Simulation summary

DFT (PBEsol) predicts that Ba2SnTiO6 [P4/mmm, #123] has a shear modulus (Hill average) of 104.9 GPa, a Young's modulus (Hill average) of 259.4 GPa, an elastic constant C11 of 310.1 GPa, an elastic constant C12 of 87.95 GPa, an elastic constant C13 of 98.26 GPa and an elastic constant C33 of 289.5 GPa.
GFN1-xTB (tight binding) gives Si10C8SnGe [P1, #1] a shear modulus (Hill average) of 88.54 GPa, a Young's modulus (Hill average) of 223.7 GPa, a highest zone-centre vibration of the computed cell of 813.8 cm⁻¹ and an energy of mixing from Si5C4Ge and Si5C4Sn in the Cm structure of -10.29 meV/atom.
PET-OMat-S (machine-learned potential) gives Fe2CoNi [Pmmm, #47] a shear modulus (Hill average) of 46.50 GPa, a Young's modulus (Hill average) of 126.3 GPa, a Poisson's ratio (Hill average) of 0.358, a longitudinal speed of sound in a polycrystal of 4.988 km/s, a transverse speed of sound in a polycrystal of 2.345 km/s and an elastic Debye temperature of 350.6 K.
MACE-MPA-0+D3(BJ) (machine-learned potential) gives Mg2VBr6 [P-31m] a shear modulus (Hill average) of 25.33 GPa, a Young's modulus (Hill average) of 63.46 GPa, an elastic constant C11 of 73.35 GPa, an elastic constant C12 of 26.98 GPa, an elastic constant C13 of 27.73 GPa and an elastic constant C33 of 73.55 GPa.
Stillinger-Weber (force field) predicts that CdHg5Zn2S4Se4 [Amm2, #38] has a shear modulus (Hill average) of 25.71 GPa, a Young's modulus (Hill average) of 68.07 GPa, a highest zone-centre vibration of the computed cell of 416.6 cm⁻¹, an energy of mixing from Cd3ZnS2Se2 and Hg3ZnS2Se2 in the Pmm2 structure of -0.360 meV/atom, a Poisson's ratio (Hill average) of 0.324 and a longitudinal speed of sound in a polycrystal of 3.760 km/s.
PET-OMat-S (machine-learned potential) gives Nb2WCo9 [R3m] a shear modulus (Hill average) of 117.4 GPa, a Young's modulus (Hill average) of 299.4 GPa, an elastic constant C11 of 393.4 GPa, an elastic constant C12 of 155.8 GPa, an elastic constant C13 of 121.1 GPa and an elastic constant C33 of 415.8 GPa.
PET-MAD-S 1.6 (machine-learned potential) gives Mg2Zn2H5F3 [Cm, #8] a shear modulus (Hill average) of 26.84 GPa, a Young's modulus (Hill average) of 71.74 GPa, a highest zone-centre vibration of the computed cell of 1579 cm⁻¹, a Poisson's ratio (Hill average) of 0.336, a longitudinal speed of sound in a polycrystal of 5.720 km/s and a transverse speed of sound in a polycrystal of 2.841 km/s.
MACE-MPA-0 (machine-learned potential) gives HfSiN2O [Cc, #9] a shear modulus (Hill average) of 52.16 GPa, a Young's modulus (Hill average) of 137.0 GPa, a highest zone-centre vibration of the computed cell of 921.5 cm⁻¹, a Poisson's ratio (Hill average) of 0.313, a longitudinal speed of sound in a polycrystal of 5.922 km/s and a transverse speed of sound in a polycrystal of 3.088 km/s.